{"compound": "β-Si3N4 (0001) surface with NH2 and NH densities of 6.0 and 6.0 nm⁻², respectively", "system": "reaction N-H* + TaCl5 → N-TaCl4* + HCl (first ligand exchange), 1.50 nm² surface cell", "method": "r2SCAN+rVV10", "remark": "other bonds change too", "bond distance of the new Ta-N bond in the product state [angstrom]": 1.79}